Simulation summary

At the HSE06 hybrid DFT level, the aluminum-beryllium pair ($\mathrm{Al_{Ga}}$–$\mathrm{Be_{Ga}}$) in monoclinic Ga$_{2}$O$_{3}$ (charge 0, spin 1/2, on the Ga site with 4 O at a mean 1.84 Å and the Ga site with 6 O at a mean 2.00 Å, about C1 symmetry, nucleus: O with 1 Be at 1.60 Å and 2 Ga at 1.83 to 1.94 Å, 2.7 Å from the atom with the most spin, the higher in isotropic coupling's size of 2 such) shows a ¹⁷O A-tensor eigenvalue of smallest magnitude of 0.90 MHz, a ¹⁷O principal hyperfine coupling constant (middle by magnitude) of 1.03 MHz, a principal component of A(¹⁷O) with the largest absolute value of -11.2 MHz and an A$_{iso}$^core(¹⁷O) of 3.15 MHz.
At the HSE06 hybrid DFT level, the chlorine-hydrogen pair ($\mathrm{Cl_{O}}$–$\mathrm{H_{i}}$) in monoclinic ZrO$_{2}$ (charge +1, spin 1/2, on the O site with 3 Zr at a mean 2.09 Å, about C1 symmetry, nucleus: O with 4 Zr at 2.14 to 2.27 Å, 2.2 Å from the atom with the most spin) (remark: this charge is never the stable one) shows a ¹⁷O A-tensor eigenvalue of smallest magnitude of -3.34 MHz, a ¹⁷O principal hyperfine coupling constant (middle by magnitude) of 4.25 MHz, a principal component of A(¹⁷O) with the largest absolute value of 5.94 MHz and an A$_{iso}$^core(¹⁷O) of 0.82 MHz.